DFT results

| Formula | Symmetry | Theory | V/N [Å3/atom] |
|---|---|---|---|
| MgNi2Al | #123 | mBEEF | 12.6 |